DFT results

AlTaS4 (P-6m2) was studied in PBE+D3(BJ), where its density of states N(E) averaged over approximately EF ± 0.4 eV equals 0.646 states/eV per atom.